Simulation summary

surface reaction SiH_ad → H_ad + Si_ad on Ru(0001) in the presence of 11.8 preadsorbed F per nm², in-plane cell area 1.02 nm² by rev-vdW-DF2 (remark: not checked against measurements; an adsorbed state may be short-lived) => reaction energy (each species adsorbed separately) 0.36 eV
CCCCHO* dissociation to CCCCO* + H* at the (110) surface of molybdenum by RPBE//rev-vdW-DF2 (remark: not checked against measurements) => reaction energy (each species adsorbed separately) 0.28 eV
the reaction BI* → B* + I* on Cu(111) by r2SCAN+rVV10//rev-vdW-DF2 (remark: not checked against measurements) => reaction energy (each species adsorbed separately) 0.03 eV
cyclo[C(C)CHCHCHCH]* → cyclo[C(C)CCHCHCH]* + H* on Rh(211) by rev-vdW-DF2 (remark: not checked against measurements) => reaction energy (each species adsorbed separately) 0.27 eV
CH3CH(CH3)OH* dissociation to CH3CH(CH2)OH* + H* at the (110) surface of tungsten by rev-vdW-DF2 (remark: not checked against measurements) => reaction energy (each species adsorbed separately) -0.56 eV
*TiF → *Ti + *F on TiSi2(021) (C49 phase, Si-terminated, a < c < b) by r2SCAN+rVV10//rev-vdW-DF2 (remark: this method puts whole depositions too far uphill) => reaction energy (each species adsorbed separately) 0.84 eV
amorphous SiO2 surface bearing 4.1 OH groups per nm², reaction O-[C4H12NSi]* + Hf(MeCp)2Me2 → O-Hf(MeCp)2Me* + [C4H12NSi]Me (Hf(MeCp)2Me2 = dimethylbis(methylcyclopentadienyl)hafnium) at a full inhibitor layer of bis(dimethylamino)dimethylsilane (bound by SiMe2(NMe2)2 + H* → SiC4H12N* + C2H7N; 2.1 per nm²), less one molecule per cell,, A = 1.45 nm² per cell by optB88-vdW//r2SCAN+rVV10 (remark: not checked against measurements; one patch of a glass that a learned potential made; the reference layer relaxed to a lower form; the slab has a lower form) => reaction energy (from the separated reactants to the adsorbed products) -0.14 eV, reaction energy (from the separated reactants to the separated products) -0.49 eV